Computed values

## rock salt InN, (001)-oriented surface, 7.1 Å film
PBE+SOC results
calculated band gap: 0.00 eV
measured: bulk InN (phase not stated): band gap = 0.7 eV (typical value)

## rock salt SnSb (Fm$\bar{3}$m), (001)-oriented surface, 15.2 Å film
GGA-PBEsol results
calculated band gap: 0.00 eV
measured: bulk SnSb (phase not stated): band gap = 0 eV (a metal, no gap)

## hexagonal TaMoCN (P$\bar{6}$m2), (11$\bar{2}$0)-oriented surface, 7.2 Å film
r²SCAN results
calculated band gap: 0.00 eV

## SnGeSe2 (Pmc21), sheet, 3 layers
GGA-PBE results
calculated band gap: 0.52 eV